r2SCAN predicts that K2Li14Zr3O14 (Immm, orthorhombic) has a distance to the next valence band of 0.00 eV. r²SCAN+rVV10 predicts that CsTl2PaBr8 (P2/m, monoclinic) has a distance to the next valence band of 0.22 eV. r2SCAN predicts that cesium monosilicide (P-43n, cubic) has a distance to the next valence band of 0.00 eV. r²SCAN+rVV10 predicts that K3ScSb2S6 (C2/m, monoclinic) has a distance to the next valence band of 0.42 eV. r2SCAN predicts that YPd2F11 (I4/mcm, tetragonal) has a distance to the next valence band of 0.09 eV. r2SCAN predicts that ErTmO2S (P3m1, trigonal) has a distance to the next valence band of 0.00 eV. r²SCAN+rVV10 gives RbNaTe (P4/nmm, tetragonal) a distance to the next valence band of 0.00 eV. r²SCAN+rVV10 gives C6H6BrNO2 (P21/c, monoclinic) a distance to the next valence band of 0.00 eV. r²SCAN+rVV10 gives AgCu3In4Te8 (P1, triclinic) a distance to the next valence band of 0.00 eV. r²SCAN+rVV10 predicts that C6H2NF5 (Cc, monoclinic) has a distance to the next valence band of 0.19 eV. r²SCAN+rVV10 gives Cs2KPaS4 (P2/m, monoclinic) a distance to the next valence band of 0.28 eV. r²SCAN+rVV10 predicts that TaOIBrCl (C2/m, monoclinic) has a distance to the next valence band of 0.06 eV. r²SCAN+rVV10 predicts that orthorhombic cesium lead bromide (Pnma, orthorhombic) has a distance to the next valence band of 0.00 eV. r²SCAN+rVV10 predicts that C22H12N4 (P-1, triclinic) has a distance to the next valence band of 0.64 eV. r2SCAN gives Na6Pb3P4S16 (R3m, rhombohedral) a distance to the next valence band of 0.00 eV. r2SCAN gives SrB2C2 (I4/mcm, tetragonal) a distance to the next valence band of 0.43 eV.